r²SCAN run on Ti₃IrPtIn₃ (No. 174) finished: d ln M/d ln V = 2.59, inverse volume compressibility = 140 GPa